Computed values

r2SCAN meta-GGA gives the (001) surface of Hf4ZrN4 [I4/m] a work function of 2.58 eV. r2SCAN meta-GGA predicts that the (1 1 2̄) face of Sc₆Zr₂O [C2/m, monoclinic] has a work function of 3.38 eV. r2SCAN meta-GGA gives the (1 0 2) face of TbCuAsH [P4/nmm, tetragonal] a work function of 3.46 eV. r2SCAN meta-GGA predicts that the (1 0 1) face of ZrMnSi₂ [Immm, orthorhombic] has a work function of 3.36 eV.